Calculated properties

interstitial H<sub>2</sub> in an amorphous In–Ga–Zn oxide with atomic ratio In:Ga:Zn = 2:1:2, Fermi level at the CBM, referenced to gas-phase H<sub>2</sub>; r2SCAN meta-GGA (remark: a learned potential made the glass; not checked against measurements); standard deviation of the formation energy of intact H<sub>2</sub> over void-adjacent sites in charge state 0: 0.12 eV
(O<sub>2</sub>)_i in low-density a-InGaZnO<sub>4</sub> (ρ = 5.24 g cm⁻³), Fermi level at the CBM, referenced to gas-phase O<sub>2</sub>; DD-PBE0 (remark: a learned potential made the glass; not checked against measurements, and a related check on crystals missed; without dispersion); standard deviation of the defect formation energy over void-adjacent sites (q = 0): 0.11 eV; standard deviation of the defect formation energy over void-adjacent sites (q = -1): 0.29 eV; standard deviation of the defect formation energy over void-adjacent sites (q = -2): 0.38 eV
single N<sub>2</sub> molecule in an interstitial position in amorphous 1:5 In-Zn oxide, Fermi level at the CBM, referenced to gas-phase N<sub>2</sub>; DD-PBE0 (remark: a learned potential made the glass; not checked against measurements; without dispersion); standard deviation of the defect formation energy over void-adjacent sites (q = 0): 0.45 eV
single N<sub>2</sub> molecule in an interstitial position in amorphous 2:1 In-Ga oxide, Fermi level at the CBM, referenced to gas-phase N<sub>2</sub>; HSE06 (relaxed in HSE06) (remark: a learned potential made the glass; not checked against measurements; without dispersion); standard deviation of the defect formation energy over void-adjacent sites (q = 0): 0.66 eV
an interstitial N2 molecule in amorphous In-Ga-Zn oxide (In:Ga:Zn = 2:1:1), Fermi level at the conduction band minimum, against N2 gas; DD-PBE0 (remark: a learned potential made the glass; not checked against measurements; without dispersion); standard deviation of the defect formation energy over void-adjacent sites (q = 0): 0.67 eV
interstitial H2O (molecular or as 2 OH) in a-In-Ga-Zn-O with In:Ga:Zn = 1:1:4, Fermi level at the conduction band minimum, against water vapour; HISS (remark: a learned potential made the glass; not checked against measurements, and a related check on crystals missed; without dispersion); standard deviation over sites beside voids of the formation energy (charge 0, as two hydroxyls): 0.26 eV; standard deviation over sites beside voids of the formation energy (charge 0, as a whole molecule): 0.67 eV
interstitial H<sub>2</sub> in an amorphous In–Ga–Zn oxide with atomic ratio In:Ga:Zn = 1:3:2, Fermi level at the CBM, referenced to gas-phase H<sub>2</sub>; HSE06 (relaxed in HSE06) (remark: a learned potential made the glass; not checked against measurements); standard deviation of the formation energy of intact H<sub>2</sub> over void-adjacent sites in charge state 0: 0.09 eV
interstitial H<sub>2</sub> in an amorphous In–Ga–Zn oxide with atomic ratio In:Ga:Zn = 3:2:1, Fermi level at the CBM, referenced to gas-phase H<sub>2</sub>; HSE06 hybrid DFT (remark: a learned potential made the glass; not checked against measurements); standard deviation of the formation energy of intact H<sub>2</sub> over void-adjacent sites in charge state 0: 0.12 eV